optB88-vdW//rev-vdW-DF2 run on hexagonal hafnium diboride (remark: not checked against measurements) finished: E_form = -0.99 eV/atom; vs experimental value: formation enthalpy = -335.98 kJ/mol (AlB2 type, 298 K)
r2SCAN meta-GGA run on TaSi2 [P6222] finished: E_form = -0.46 eV/atom; vs experimental value: formation enthalpy = -28 kcal/mol, or -0.405 eV/atom (C40)
r2SCAN+rVV10//rev-vdW-DF2 run on MoZn₆ [Fm3̄m, No. 225] (remark: not checked against measurements) finished: E_form = -0.03 eV/atom
r2SCAN+rVV10//rev-vdW-DF2 run on V₃B₂ [P4/mbm, No. 127] (remark: not checked against measurements) finished: E_form = -0.81 eV/atom; vs experimental value: formation enthalpy = -303.76 kJ/mol (298 K)